Computed values

r2SCAN meta-GGA gives a sheet of TaWSe4 (+2.4% uniaxial strain along a shortest lattice vector) a calculated electronic band gap of 0.00 eV.

B3LYP gives In2S3 (indium sulphide) (space group R-3) a calculated electronic band gap of 1.91 eV. When In2S3 (I41/amd) is measured, the band gap is 2.1 eV.